Computed values

PBEsol predicts that α-CuInSe₂ (uniaxial strain ∥ [110]: -0.8%) has an E_strained − E_unstrained of 0.295 meV atom⁻¹ and a longitudinal stress in uniaxial tension (+) or compression (−) of -0.499 GPa.

r²SCAN predicts that B-V₂O₅ in C2/c, No. 15 (under biaxial strain of +3% in the (010) plane) has an E_strained − E_unstrained of 14.93 meV atom⁻¹ and an average in-plane stress (σ_xx + σ_yy)/2 (tensile > 0) of 7.532 GPa.

r²SCAN gives SrSbBiO₆ in P312, No. 149 (uniaxial strain ∥ [112̄0]: -3%) an E_strained − E_unstrained of 5.819 meV atom⁻¹ and a longitudinal stress in uniaxial tension (+) or compression (−) of -3.920 GPa.

OFR2 predicts that InAuNiSn intermetallic in P3m1, No. 156 (under biaxial strain of +1.5% in the (112̄0) plane) (remark: doubtful) has an E_strained − E_unstrained of 3.345 meV atom⁻¹.

GFN1-xTB (tight binding) predicts that GeSi5 in Imm2 (+3% uniaxial strain along [001]) has an E_strained − E_unstrained of 5.491 meV atom⁻¹ and a longitudinal stress in uniaxial tension (+) or compression (−) of 2.679 GPa.

SevenNet-0 (machine-learned potential) predicts that IrSbP in P21/c (+3% biaxial strain in the (001) plane) has an E_strained − E_unstrained of 14.91 meV atom⁻¹ and an average in-plane stress (σ_xx + σ_yy)/2 (tensile > 0) of 4.112 GPa.

PBEsol predicts that In3Al4P7 in R3m (+1.2% uniaxial strain along [1-100]) has an E_strained − E_unstrained of 1.052 meV atom⁻¹ and a longitudinal stress in uniaxial tension (+) or compression (−) of 1.257 GPa.

LDA predicts that SiO₂ in C2, No. 5 (under biaxial strain of -2.4% in the (010) plane) has an E_strained − E_unstrained of 4.306 meV atom⁻¹ and an average in-plane stress (σ_xx + σ_yy)/2 (tensile > 0) of -2.293 GPa.

rMS-RPBEl predicts that 2H-Si (under biaxial strain of +0.75% in the (0001) plane) has an E_strained − E_unstrained of 1.649 meV atom⁻¹ and an average in-plane stress (σ_xx + σ_yy)/2 (tensile > 0) of 1.722 GPa.

PBEsol predicts that β-ZrMo₂O₈ (uniaxial strain ∥ [010]: -1.6%) has an E_strained − E_unstrained of 0.554 meV atom⁻¹ and a longitudinal stress in uniaxial tension (+) or compression (−) of -0.862 GPa.

r²SCAN predicts that Ga4AlBN6 in R3 (+2% uniaxial strain along [0001], other dimensions held) has an E_strained − E_unstrained of 5.261 meV atom⁻¹ and a longitudinal stress in uniaxial tension (+) or compression (−) of 8.161 GPa.

r²SCAN gives MgTlBiCl₆ (magnesium thallium bismuth chloride) in P312, No. 149 (under biaxial strain of +2.4% in the (112̄0) plane) an E_strained − E_unstrained of 2.285 meV atom⁻¹ and an average in-plane stress (σ_xx + σ_yy)/2 (tensile > 0) of 0.497 GPa.

PBEsol gives ZnTe (zinc telluride) ([111] axis strained by +1.5%, remaining dimensions unchanged) an E_strained − E_unstrained of 1.795 meV atom⁻¹ and a longitudinal stress in uniaxial tension (+) or compression (−) of 1.362 GPa.

r2SCAN+D3(BJ)-ATM gives ordered Ca₀.₂₅Sr₀.₇₅S in P4/mmm, No. 123 (under biaxial strain of -1.5% in the (100) plane) an E_strained − E_unstrained of 4.377 meV atom⁻¹ and an average in-plane stress (σ_xx + σ_yy)/2 (tensile > 0) of -1.825 GPa.

LDA predicts that BaPt₂As (barium platinum arsenide) in I4̄2d, No. 122 (uniaxial strain ∥ [110]: -1%) has an E_strained − E_unstrained of 0.331 meV atom⁻¹ and a longitudinal stress in uniaxial tension (+) or compression (−) of -0.394 GPa.

GFN1-xTB (tight binding) gives WMoS4 in P-6m2 (-3% uniaxial strain along [11-20]) (remark: doubtful: it relaxed to a cell whose proportions differ from the given one's by over 8%) an E_strained − E_unstrained of 8.851 meV atom⁻¹ and a longitudinal stress in uniaxial tension (+) or compression (−) of -5.685 GPa.

LDA predicts that InGa3P2Sb2 in R3m (+4.5% shear strain between [11-20] and [1-100]) has an E_strained − E_unstrained of 5.775 meV atom⁻¹ and a shear stress τ of 1.543 GPa.

vdW-DF2 gives Ca₂SF₂ in P3̄m1, No. 164 (sheared by +4.5% between the [0001] and [11̄00] axes) an E_strained − E_unstrained of 5.239 meV atom⁻¹ and a shear stress τ of 2.027 GPa.

MACE-MPA-0+D3(BJ) (machine-learned potential) gives Sr2AlNbO6 in I4/m (+2.4% uniaxial strain along [110], other dimensions held) an E_strained − E_unstrained of 5.752 meV atom⁻¹ and a longitudinal stress in uniaxial tension (+) or compression (−) of 6.134 GPa.

PET-OMat-S (machine-learned potential) predicts that Ag₂PbO₂ (silver lead oxide) in C2/c, No. 15 (under biaxial strain of +1.2% in the (010) plane) has an E_strained − E_unstrained of 1.222 meV atom⁻¹ and an average in-plane stress (σ_xx + σ_yy)/2 (tensile > 0) of 0.889 GPa.

rev-vdW-DF2 predicts that Sr2CaGaN3 in P4/mmm (+5.4% shear strain between [110] and [001]) has an E_strained − E_unstrained of 5.651 meV atom⁻¹ and a shear stress τ of 1.786 GPa.

PET-MAD-S 1.6 (machine-learned potential) predicts that c-BN (under biaxial strain of +1.6% in the (110) plane) has an E_strained − E_unstrained of 9.069 meV atom⁻¹ and an average in-plane stress (σ_xx + σ_yy)/2 (tensile > 0) of 14.91 GPa.

r²SCAN predicts that AlB₂N₃ in I4̄m2, No. 119 (under biaxial strain of +0.75% in the (110) plane) has an E_strained − E_unstrained of 1.412 meV atom⁻¹ and an average in-plane stress (σ_xx + σ_yy)/2 (tensile > 0) of 4.469 GPa.

PET-MAD-S 1.6 (machine-learned potential) predicts that Na4ZnAs2 in R-3m (-0.8% biaxial strain in the (0001) plane) has an E_strained − E_unstrained of 0.528 meV atom⁻¹ and an average in-plane stress (σ_xx + σ_yy)/2 (tensile > 0) of -0.386 GPa.

WC gives CuBS2 in I-42d (+2.25% biaxial strain in the (100) plane) an E_strained − E_unstrained of 7.430 meV atom⁻¹ and an average in-plane stress (σ_xx + σ_yy)/2 (tensile > 0) of 3.914 GPa.

PET-OMat-S (machine-learned potential) gives GdAsO4 in I41/amd (+2.25% shear strain between [110] and [001]) an E_strained − E_unstrained of 1.153 meV atom⁻¹ and a shear stress τ of 1.164 GPa.

PET-OMat-S (machine-learned potential) gives Li4Cl3Br in Pm-3m (+1.2% biaxial strain in the (001) plane) an E_strained − E_unstrained of 0.788 meV atom⁻¹ and an average in-plane stress (σ_xx + σ_yy)/2 (tensile > 0) of 0.561 GPa.

PET-OMat-S (machine-learned potential) predicts that K3InBr4 in I4/mmm (+3.6% biaxial strain in the (001) plane) has an E_strained − E_unstrained of 8.873 meV atom⁻¹ and an average in-plane stress (σ_xx + σ_yy)/2 (tensile > 0) of 0.952 GPa.

r²SCAN gives ZrRhBi in F-43m (-1% biaxial strain in the (001) plane) an E_strained − E_unstrained of 3.120 meV atom⁻¹ and an average in-plane stress (σ_xx + σ_yy)/2 (tensile > 0) of -2.302 GPa.

r2SCAN+D3(BJ) gives CsRb₂MgBr₅ (cesium rubidium magnesium bromide) in Immm, No. 71 (under biaxial strain of -1.5% in the (100) plane) an E_strained − E_unstrained of 2.185 meV atom⁻¹ and an average in-plane stress (σ_xx + σ_yy)/2 (tensile > 0) of -0.666 GPa.

r2SCAN+SOC gives AgCu5 in P4/mmm (-0.75% uniaxial strain along [110]) (remark: doubtful: the k-mesh, or the interpolation on it, may be too coarse) an E_strained − E_unstrained of 0.256 meV atom⁻¹ and a longitudinal stress in uniaxial tension (+) or compression (−) of -0.641 GPa.

r²SCAN predicts that BaNiO₃ (barium nickel oxide) in P6₃mc, No. 186 (under biaxial strain of -1% in the (0001) plane) (remark: doubtful) has an E_strained − E_unstrained of 1.930 meV atom⁻¹ and an average in-plane stress (σ_xx + σ_yy)/2 (tensile > 0) of -2.390 GPa.